Relaxed structures from a DFT study of Ge on As's site at the As core of the Lomer edge dislocation in GaAs (F-43m)

They can include metastable forms and reference structures, such as a clean host or a free molecule. Learned potentials proposed many of the starting structures, and made any amorphous part.

The defect in the dipole's cell (As279Ga280Ge, net moment 0.4 μB), relaxed in r2SCAN:
560
Lattice="19.9079 -20.1493 -2.0116 19.9108 20.1493 1.9971 0 0 16.0337" pbc="T T T"
Ga 19.943 -17.999 -0.007
As 22.042 -16.564 -0.01
As 18.069 -16.507 -0.008
Ga 24.436 -12.285 -0.011
Ga 20.445 -12.248 -0.01
Ga 16.551 -12.14 -0.007
Ga 12.634 -11.981 -0.003
As 26.514 -10.886 -0.011
As 18.537 -10.75 -0.009
As 22.459 -10.812 -0.011
As 10.617 -10.672 -0.004
As 14.64 -10.676 -0.008
Ga 8.625 -6.673 -0.002
Ga 12.601 -6.673 -0.007
Ga 16.507 -6.563 -0.008
Ga 20.379 -6.475 -0.01
Ga 24.389 -6.467 -0.01
Ga 28.474 -6.379 -0.012
Ga 32.58 -6.382 -0.013
As 10.614 -5.364 -0.004
As 6.719 -5.224 -0.002
As 14.509 -5.224 -0.006
As 18.364 -5.036 -0.008
As 22.327 -5.026 -0.009
As 26.364 -4.973 -0.009
As 34.695 -4.988 -0.018
As 30.525 -4.86 -0.012
Ga 9.393 -1.241 -0.004
Ga 11.828 -1.243 -0.003
Ga 5.543 -0.823 -0.002
Ga 15.68 -0.823 -0.006
Ga 1.527 -0.741 0
Ga 19.699 -0.741 -0.007
Ga 23.741 -0.695 -0.006
Ga 37.304 -0.695 -0.01
Ga 27.843 -0.615 -0.006
Ga 33.208 -0.618 -0.005
As 19.552 -19.402 1.996
Ga 18.291 -15.092 1.995
Ga 22.258 -15.141 1.994
As 20.331 -13.67 1.994
As 24.349 -13.739 1.993
As 16.474 -13.515 1.996
Ga 18.54 -9.359 1.995
Ga 22.464 -9.366 1.994
Ga 26.506 -9.394 1.993
Ga 10.615 -9.331 2
Ga 14.634 -9.332 1.996
As 8.605 -8.015 2.002
As 12.627 -8.015 1.997
As 16.585 -7.931 1.996
As 20.479 -7.897 1.995
As 24.471 -7.928 1.994
As 28.515 -7.877 1.993
Ga 10.61 -4.032 2
Ga 6.834 -3.863 2.003
Ga 14.389 -3.863 1.997
Ga 18.168 -3.625 1.996
Ga 22.142 -3.594 1.994
Ga 26.239 -3.511 1.995
Ga 34.823 -3.531 1.984
Ga 30.54 -3.359 1.99
As 8.785 -2.517 1.998
As 12.439 -2.517 2.003
As 5.11 -2.215 2.002
As 16.115 -2.214 1.999
As 20.055 -2.146 1.997
As 24.065 -2.115 1.997
As 36.981 -2.116 1.993
As 28.231 -2.013 2.004
As 32.831 -2.049 1.986
Ga 8.181 1.907 2
Ga 13.042 1.906 2.001
Ga 4.05 2.098 2.002
Ga 17.177 2.096 1.998
Ga 21.194 2.148 1.997
Ga 25.137 2.21 2
Ga 35.91 2.214 2.007
Ga 32.27 2.65 2.041
Ga 28.807 2.676 2.027
As 10.614 3.102 2
As 6.24 3.464 2
As 14.989 3.46 2.001
As 19.096 3.582 2
As 23.071 3.639 1.998
As 26.782 3.933 1.994
As 34.273 3.945 1.978
As 30.543 4.274 1.986
Ga 8.602 7.716 2
Ga 12.632 7.715 2
Ga 16.706 7.86 2
Ga 20.698 7.896 1.999
Ga 24.594 8.008 1.997
Ga 28.511 8.169 1.998
As 10.617 9.239 2
As 14.628 9.26 2
As 18.685 9.331 2
As 22.607 9.395 1.998
As 26.504 9.473 1.997
Ga 24.632 13.586 1.997
Ga 16.76 13.672 1.995
Ga 20.762 13.672 1.998
As 18.815 15.12 1.998
As 22.776 15.111 1.997
Ga 19.943 -17.999 3.998
As 22.042 -16.564 3.998
As 18.069 -16.507 3.998
Ga 24.436 -12.285 3.997
Ga 20.445 -12.248 3.998
Ga 16.55 -12.14 3.999
Ga 12.634 -11.981 3.999
As 26.514 -10.886 3.998
As 18.537 -10.751 3.999
As 22.459 -10.811 3.998
As 10.617 -10.671 4.004
As 14.64 -10.675 4
Ga 8.625 -6.673 4.006
Ga 12.601 -6.673 4.001
Ga 16.507 -6.563 4
Ga 20.38 -6.474 3.999
Ga 24.39 -6.465 3.998
Ga 28.477 -6.375 3.997
Ga 32.58 -6.379 3.997
As 10.614 -5.364 4.004
As 6.718 -5.224 4.006
As 14.509 -5.224 4.002
As 18.364 -5.036 4
As 22.327 -5.025 3.999
As 26.365 -4.971 3.998
As 34.691 -4.98 3.997
As 30.528 -4.855 3.997
Ga 9.393 -1.242 4.004
Ga 11.827 -1.243 4.005
Ga 5.545 -0.823 4.006
Ga 15.677 -0.823 4.002
Ga 1.533 -0.74 4.007
Ga 19.691 -0.741 4.001
Ga 23.722 -0.694 4
Ga 37.307 -0.682 3.994
Ga 27.82 -0.578 3.999
Ga 33.146 -0.624 3.995
As 7.745 0.524 4.004
As 13.48 0.523 4.006
As 3.673 0.695 4.006
As 17.553 0.693 4.003
As 21.58 0.747 4.001
As 25.604 0.816 4
As 35.412 0.812 3.993
As 29.317 1.326 3.997
Ge 31.795 1.333 3.997
Ga 10.615 4.631 4.005
Ga 6.404 4.908 4.004
Ga 14.826 4.905 4.005
Ga 18.881 5.005 4.004
Ga 22.852 5.054 4.002
Ga 26.683 5.303 3.999
Ga 34.374 5.296 3.994
Ga 30.531 5.56 3.997
As 8.582 6.21 4.005
As 12.649 6.209 4.005
As 16.791 6.406 4.005
As 20.812 6.474 4.004
As 24.668 6.632 4.001
As 28.524 6.834 3.999
As 32.537 6.835 3.995
Ga 10.618 10.746 4.004
Ga 14.638 10.752 4.004
Ga 18.681 10.777 4.004
Ga 22.603 10.788 4.002
Ga 26.508 10.818 4.001
As 16.674 12.215 4.003
As 20.663 12.248 4.002
As 24.557 12.217 4.001
As 12.63 12.27 4.004
Ga 22.969 16.524 4.001
Ga 18.997 16.556 4.002
As 21.083 18.002 4.001
As 19.544 -19.402 6.002
Ga 18.291 -15.093 6
Ga 22.258 -15.141 6.002
As 20.33 -13.67 6.003
As 24.348 -13.739 6.001
As 16.481 -13.507 6.009
Ga 18.54 -9.358 6.003
Ga 22.464 -9.366 6.002
Ga 26.506 -9.394 6.002
Ga 10.615 -9.33 6.007
Ga 14.634 -9.331 6.004
As 8.605 -8.014 6.01
As 12.627 -8.014 6.006
As 16.585 -7.93 6.005
As 20.479 -7.897 6.003
As 24.471 -7.928 6.002
As 28.515 -7.877 6.001
Ga 10.61 -4.032 6.008
Ga 6.834 -3.863 6.011
Ga 14.389 -3.863 6.006
Ga 18.168 -3.624 6.004
Ga 22.142 -3.594 6.004
Ga 26.239 -3.511 6.001
Ga 34.822 -3.532 6.01
Ga 30.542 -3.36 6.005
As 8.785 -2.517 6.007
As 12.439 -2.517 6.011
As 5.11 -2.215 6.01
As 16.115 -2.214 6.006
As 20.055 -2.146 6.004
As 24.065 -2.115 6.002
As 36.98 -2.116 5.995
As 28.231 -2.013 5.993
As 32.831 -2.049 6.004
Ga 8.181 1.907 6.008
Ga 13.042 1.906 6.009
Ga 4.05 2.098 6.01
Ga 17.177 2.096 6.007
Ga 21.194 2.148 6.006
Ga 25.137 2.21 6.001
Ga 35.909 2.214 5.98
Ga 28.806 2.675 5.968
Ga 32.27 2.652 5.952
As 10.614 3.102 6.009
As 6.24 3.464 6.008
As 14.989 3.46 6.01
As 19.096 3.582 6.008
As 23.071 3.639 6.007
As 26.782 3.933 6.003
As 34.274 3.946 6.012
As 30.542 4.274 6.008
Ga 8.602 7.716 6.009
Ga 12.632 7.716 6.009
Ga 16.705 7.861 6.009
Ga 20.698 7.896 6.007
Ga 24.594 8.008 6.004
Ga 28.511 8.169 6
As 10.617 9.24 6.009
As 14.628 9.261 6.009
As 18.685 9.331 6.009
As 22.607 9.395 6.006
As 26.504 9.473 6.004
Ga 24.632 13.586 6.005
Ga 16.756 13.677 6.008
Ga 20.762 13.672 6.007
As 18.814 15.121 6.006
As 22.775 15.111 6.005
Ga 19.941 -18.003 8.007
As 22.039 -16.565 8.006
As 18.066 -16.508 8.006
Ga 24.436 -12.285 8.006
Ga 20.445 -12.249 8.007
Ga 16.553 -12.135 8.01
Ga 12.633 -11.975 8.009
As 26.514 -10.886 8.006
As 22.458 -10.812 8.006
As 10.616 -10.668 8.013
As 14.641 -10.672 8.01
As 18.539 -10.747 8.01
Ga 8.625 -6.673 8.014
Ga 12.601 -6.673 8.009
Ga 16.507 -6.562 8.009
Ga 20.379 -6.474 8.007
Ga 24.389 -6.466 8.006
Ga 28.474 -6.379 8.007
Ga 32.58 -6.382 8.007
As 10.614 -5.363 8.013
As 6.718 -5.224 8.015
As 14.509 -5.223 8.011
As 18.364 -5.036 8.009
As 22.327 -5.026 8.008
As 26.364 -4.972 8.005
As 34.695 -4.989 8.011
As 30.525 -4.86 8.006
Ga 9.393 -1.242 8.012
Ga 11.828 -1.243 8.014
Ga 5.543 -0.823 8.014
Ga 15.68 -0.823 8.011
Ga 1.527 -0.741 8.014
Ga 19.699 -0.741 8.009
Ga 23.742 -0.695 8.006
Ga 37.305 -0.695 7.998
Ga 27.842 -0.615 8.002
Ga 33.206 -0.617 7.995
As 7.743 0.524 8.012
As 13.482 0.522 8.014
As 3.669 0.694 8.014
As 17.558 0.693 8.011
As 21.593 0.746 8.009
As 25.633 0.821 8.006
As 35.417 0.824 7.993
As 29.293 1.355 7.997
As 31.779 1.367 8.007
Ga 10.615 4.631 8.013
Ga 6.404 4.908 8.013
Ga 14.826 4.905 8.013
Ga 18.882 5.005 8.012
Ga 22.852 5.053 8.01
Ga 26.683 5.306 8.003
Ga 34.379 5.314 8.002
Ga 30.525 5.578 7.996
As 8.582 6.21 8.013
As 12.649 6.209 8.013
As 16.792 6.406 8.013
As 20.812 6.474 8.012
As 24.667 6.633 8.009
As 28.517 6.844 8.009
As 32.536 6.843 8.005
Ga 10.618 10.746 8.013
Ga 14.638 10.752 8.013
Ga 18.681 10.777 8.013
Ga 22.603 10.788 8.01
Ga 26.508 10.818 8.008
As 16.674 12.215 8.013
As 20.663 12.248 8.011
As 24.557 12.217 8.009
As 12.63 12.27 8.013
Ga 22.969 16.524 8.009
Ga 18.997 16.556 8.01
As 21.083 18.002 8.008
As 19.544 -19.402 10.013
Ga 18.288 -15.096 10.012
Ga 22.256 -15.143 10.011
As 20.328 -13.672 10.011
As 24.347 -13.74 10.009
As 16.477 -13.512 10.013
Ga 18.542 -9.355 10.012
Ga 22.464 -9.366 10.01
Ga 26.505 -9.396 10.01
Ga 10.615 -9.327 10.017
Ga 14.633 -9.328 10.013
As 8.604 -8.013 10.019
As 12.627 -8.012 10.014
As 16.585 -7.929 10.013
As 20.48 -7.896 10.012
As 24.471 -7.928 10.01
As 28.514 -7.879 10.01
Ga 10.61 -4.032 10.017
Ga 6.834 -3.863 10.02
Ga 14.389 -3.863 10.014
Ga 18.169 -3.624 10.013
Ga 22.143 -3.594 10.012
Ga 26.235 -3.517 10.01
Ga 34.821 -3.522 10.009
Ga 30.533 -3.363 10.01
As 8.785 -2.517 10.015
As 12.439 -2.517 10.019
As 5.11 -2.215 10.019
As 16.116 -2.214 10.015
As 20.056 -2.146 10.013
As 24.068 -2.115 10.011
As 36.981 -2.116 10.005
As 28.233 -2.021 10.01
As 32.824 -2.023 10.007
Ga 8.18 1.906 10.017
Ga 13.043 1.905 10.017
Ga 4.048 2.097 10.018
Ga 17.179 2.095 10.015
Ga 21.197 2.146 10.013
Ga 25.139 2.206 10.01
Ga 35.913 2.206 9.999
Ga 28.8 2.684 10.001
Ga 32.259 2.681 10.011
As 10.614 3.101 10.017
As 6.238 3.463 10.016
As 14.99 3.459 10.018
As 19.099 3.581 10.016
As 23.074 3.638 10.014
As 26.776 3.937 10.01
As 34.28 3.941 10.008
As 30.529 4.286 10.008
Ga 8.602 7.716 10.017
Ga 12.632 7.715 10.017
Ga 16.706 7.86 10.017
Ga 20.698 7.896 10.016
Ga 24.593 8.009 10.013
Ga 28.509 8.175 10.011
As 10.617 9.239 10.017
As 14.628 9.26 10.017
As 18.685 9.331 10.017
As 22.606 9.395 10.015
As 26.501 9.477 10.014
Ga 24.632 13.586 10.013
Ga 16.761 13.672 10.021
Ga 20.762 13.672 10.015
As 18.815 15.121 10.014
As 22.776 15.111 10.013
Ga 19.94 -18.003 12.018
As 22.039 -16.565 12.015
As 18.066 -16.508 12.017
Ga 24.435 -12.286 12.014
Ga 20.445 -12.249 12.015
Ga 16.553 -12.135 12.015
Ga 12.633 -11.976 12.021
As 26.514 -10.887 12.014
As 22.458 -10.812 12.014
As 10.616 -10.668 12.02
As 14.641 -10.673 12.017
As 18.539 -10.748 12.015
Ga 8.625 -6.672 12.024
Ga 12.601 -6.673 12.019
Ga 16.507 -6.562 12.018
Ga 20.38 -6.474 12.016
Ga 24.388 -6.467 12.015
Ga 28.474 -6.38 12.014
Ga 32.58 -6.382 12.014
As 10.614 -5.363 12.021
As 6.718 -5.224 12.023
As 14.509 -5.223 12.019
As 18.364 -5.035 12.017
As 22.328 -5.025 12.016
As 26.364 -4.973 12.015
As 34.689 -4.979 12.013
As 30.527 -4.859 12.014
Ga 9.393 -1.242 12.021
Ga 11.828 -1.243 12.022
Ga 5.543 -0.824 12.023
Ga 15.681 -0.823 12.019
Ga 1.527 -0.742 12.024
Ga 19.7 -0.742 12.018
Ga 23.741 -0.697 12.016
Ga 37.309 -0.697 12.011
Ga 27.835 -0.619 12.015
Ga 33.222 -0.621 12.012
As 7.743 0.524 12.021
As 13.482 0.522 12.022
As 3.668 0.694 12.023
As 17.559 0.693 12.02
As 21.594 0.746 12.018
As 25.632 0.821 12.017
As 35.42 0.823 12.01
As 29.285 1.353 12.014
As 31.77 1.351 12.014
Ga 10.615 4.63 12.021
Ga 6.402 4.907 12.021
Ga 14.827 4.904 12.021
Ga 18.883 5.004 12.02
Ga 22.854 5.051 12.019
Ga 26.684 5.306 12.016
Ga 34.374 5.308 12.011
Ga 30.528 5.579 12.013
As 8.581 6.209 12.021
As 12.65 6.208 12.021
As 16.793 6.404 12.021
As 20.814 6.472 12.02
As 24.668 6.633 12.017
As 28.518 6.843 12.015
As 32.537 6.844 12.012
Ga 10.618 10.744 12.022
Ga 14.638 10.75 12.022
Ga 18.682 10.775 12.022
Ga 22.603 10.788 12.019
Ga 26.506 10.821 12.018
As 16.676 12.211 12.023
As 20.663 12.247 12.019
As 24.555 12.219 12.018
As 12.629 12.268 12.022
Ga 22.969 16.524 12.018
Ga 18.998 16.554 12.018
As 21.082 18.002 12.017
As 19.544 -19.402 14.023
Ga 18.29 -15.093 14.023
Ga 22.258 -15.141 14.019
As 20.33 -13.671 14.019
As 24.348 -13.739 14.018
As 16.481 -13.507 14.017
Ga 18.54 -9.359 14.021
Ga 22.463 -9.367 14.018
Ga 26.505 -9.396 14.018
Ga 10.615 -9.33 14.026
Ga 14.634 -9.331 14.022
As 8.605 -8.014 14.028
As 12.627 -8.014 14.023
As 16.585 -7.93 14.022
As 20.479 -7.898 14.02
As 24.471 -7.928 14.019
As 28.514 -7.879 14.018
Ga 10.61 -4.032 14.025
Ga 6.834 -3.863 14.028
Ga 14.389 -3.863 14.023
Ga 18.169 -3.624 14.021
Ga 22.143 -3.594 14.021
Ga 26.234 -3.517 14.02
Ga 34.821 -3.522 14.018
Ga 30.533 -3.364 14.018
As 8.785 -2.516 14.024
As 12.439 -2.517 14.028
As 5.11 -2.215 14.027
As 16.116 -2.214 14.024
As 20.056 -2.146 14.022
As 24.068 -2.114 14.022
As 36.981 -2.116 14.017
As 28.233 -2.021 14.021
As 32.824 -2.023 14.018
Ga 8.18 1.906 14.025
Ga 13.043 1.905 14.026
Ga 4.048 2.097 14.028
Ga 17.179 2.095 14.024
Ga 21.197 2.146 14.023
Ga 25.139 2.206 14.025
Ga 35.912 2.205 14.021
Ga 28.799 2.684 14.026
Ga 32.259 2.682 14.018
As 10.614 3.101 14.025
As 6.238 3.463 14.025
As 14.99 3.459 14.026
As 19.099 3.581 14.025
As 23.074 3.638 14.024
As 26.775 3.938 14.021
As 34.28 3.941 14.016
As 30.528 4.286 14.019
Ga 8.601 7.715 14.025
Ga 12.632 7.714 14.025
Ga 16.706 7.859 14.025
Ga 20.7 7.894 14.024
Ga 24.594 8.008 14.022
Ga 28.509 8.175 14.019
As 10.617 9.238 14.025
As 14.628 9.258 14.025
As 18.686 9.328 14.025
As 22.607 9.395 14.023
As 26.501 9.476 14.021
Ga 24.632 13.586 14.023
Ga 16.757 13.677 14.025
Ga 20.762 13.672 14.024
As 18.815 15.121 14.023
As 22.775 15.112 14.022
As 7.743 0.524 16.029
As 13.482 0.522 16.031
As 3.669 0.694 16.032
As 17.558 0.693 16.028
As 21.593 0.747 16.027
As 25.633 0.821 16.029
As 35.417 0.824 16.027
As 29.292 1.356 16.031
As 31.778 1.366 16.02
Ga 10.615 4.63 16.03
Ga 6.403 4.908 16.029
Ga 14.826 4.905 16.03
Ga 18.882 5.005 16.029
Ga 22.852 5.053 16.028
Ga 26.683 5.306 16.029
Ga 34.38 5.313 16.022
Ga 30.525 5.578 16.032
As 8.582 6.209 16.03
As 12.649 6.208 16.03
As 16.792 6.405 16.03
As 20.813 6.473 16.029
As 24.667 6.633 16.026
As 28.517 6.844 16.022
As 32.536 6.842 16.019
Ga 10.618 10.744 16.029
Ga 14.639 10.75 16.029
Ga 18.682 10.775 16.028
Ga 22.603 10.788 16.027
Ga 26.508 10.818 16.027
As 16.676 12.211 16.026
As 20.663 12.247 16.027
As 24.557 12.217 16.026
As 12.629 12.268 16.029
Ga 22.968 16.524 16.027
Ga 18.999 16.554 16.028
As 21.082 18.002 16.026
